{"formula": "AuHS", "sg": "Aem2", "case": "two-dimensional crystal, thickness of 3 layers", "xc": "optB88-vdW", "computed bandgap [eV]": 2.19}